Computed values

| crystal | symmetry | measured | functional | r2SCAN high-frequency relative permittivity |
|---|---|---|---|---|
| ScBO2Se | Cmc2_1 | - | DFT (r2SCAN) | 4.91 |
| In4AsP3 | Amm2 | - | DFT (r2SCAN) | 10.42 |
| chalcopyrite copper indium sulfide | - | electronic permittivity = 6.3 (chalcopyrite, from refractive index squared) | DFT (r2SCAN) | 9.18 |
| Sc2O2S | P63/mmc | - | DFT (r2SCAN) | 5.81 |
| HgZn2Te3 | Imm2 | - | DFT (r2SCAN) | 9.30 |
| rubidium tetracyanoplatinate (Rb2Pt(CN)4) | Imma | - | DFT (r2SCAN) | 2.58 |
| La2Zr2O5S2 | I4/mmm | - | DFT (r2SCAN) | 4.98 |
| chalcopyrite copper gallium telluride | - | electronic permittivity = 8 (chalcopyrite, from refractive index squared) | DFT (r2SCAN) | 11.52 |